When a neutral Rh monovacancy (V_Rh) (11-fold site) in hexagonal SrRh6As4 (P-6m2, no. 187) (cell size N_atoms = 33) is calculated with r²SCAN, the D(E) averaged from about 0.4 eV below to about 0.4 eV above EF is 0.446 states/eV per atom.